Computed values

We ran r²SCAN-D4//ωB97X-D3(BJ) on the gas-phase dissociation Zr(NHtBu)(OMe)3 → Zr(OMe)3 + NHtBu (remark: not checked against measurements) and found that its bond cleavage energy at 0 K is 3.77 eV.

We ran r²SCAN-D4//ωB97X-D3(BJ) on the gas-phase dissociation Al(OH)(Me-amd)2 → Al(OH)(Me-amd) + Me-amd (Me-amd: N,N'-dimethylacetamidinato) (remark: not checked against measurements) and found that its bond cleavage energy at 0 K is 4.46 eV.

When the removal of SH from gaseous MoCl5(SH) to leave MoCl5 is calculated with CCSD(T)//ωB97X-D3(BJ) (remark: not checked against measurements; some of this molecule's thresholds have a large triples correction), the bond cleavage energy at 0 K is 0.85 eV.

We ran CCSD(T)//ωB97X-D3(BJ) on the dissociation of HfF4(OH2) into HfF3(OH2) and F in the gas phase (remark: not checked against measurements) and found that its bond cleavage energy at 0 K is 7.00 eV.

We ran ωB97M-V//ωB97X-D3(BJ) on the gas-phase dissociation GaMe2(iPr-amd) → GaMe2 + iPr-amd (iPr-amd: N,N'-diisopropylacetamidinato) (remark: not checked against measurements) and found that its bond cleavage energy at 0 K is 4.28 eV.

We ran CCSD(T)//ωB97X-D3(BJ) on the gas-phase dissociation Co(allyl)(CO)2 → Co(allyl)(CO) + CO (remark: not checked against measurements; some of this molecule's thresholds have a large triples correction) and found that its bond cleavage energy at 0 K is 2.17 eV.

We ran ωB97M-V//ωB97X-D3(BJ) on the gas-phase dissociation Pd(OH)(dmap) → Pd(dmap) + OH (dmap: 1-dimethylamino-2-propoxo) (remark: not checked against measurements) and found that its bond cleavage energy at 0 K is 2.84 eV.

We ran r²SCAN-D4//ωB97X-D3(BJ) on the gas-phase dissociation Ni(vtms)(CO)3 → Ni(CO)3 + SiMe3(vinyl) (vtms: vinyltrimethylsilane) (remark: not checked against measurements) and found that its bond cleavage energy at 0 K is 0.99 eV.

When the gas-phase dissociation LaEt2(OH) → LaEt(OH) + C2H5 is calculated with ωB97M-V//ωB97X-D3(BJ) (remark: not checked against measurements), the bond cleavage energy at 0 K is 2.63 eV.

When the gas-phase dissociation BF3(PMe3) → BF3 + PMe3 is calculated with CCSD(T)//ωB97X-D3(BJ) (remark: not checked against measurements), the bond cleavage energy at 0 K is 0.62 eV.

When the gas-phase dissociation Pd(MeCp)(allyl) → Pd(MeCp) + allyl is calculated with ωB97M-V//ωB97X-D3(BJ) (remark: not checked against measurements), the bond cleavage energy at 0 K is 2.82 eV.

We ran PBE0-D3(BJ)//ωB97X-D3(BJ) on the gas-phase dissociation Co(CO)(NO)(thf) → Co(CO)(thf) + NO (thf: tetrahydrofuran) (remark: not checked against measurements) and found that its bond cleavage energy at 0 K is 1.91 eV.

We ran CCSD(T)//ωB97X-D3(BJ) on the gas-phase dissociation SeMe(tBu) → Se(tBu) + CH3 (remark: not checked against measurements) and found that its bond cleavage energy at 0 K is 2.65 eV.

We ran CCSD(T)//ωB97X-D3(BJ) on the gas-phase dissociation IrMe(CO)3 → Ir(CO)3 + CH3 (remark: not checked against measurements) and found that its bond cleavage energy at 0 K is 2.86 eV.

When the removal of H2O from gaseous Cr(CO)5(OH2) to leave Cr(CO)5 is calculated with r²SCAN-D4//ωB97X-D3(BJ) (remark: not checked against measurements), the bond cleavage energy at 0 K is 0.83 eV.

We ran CCSD(T)//ωB97X-D3(BJ) on the gas-phase dissociation GeMe2(OMe)2 → GeMe2(OMe) + OCH3 (remark: not checked against measurements) and found that its bond cleavage energy at 0 K is 4.19 eV.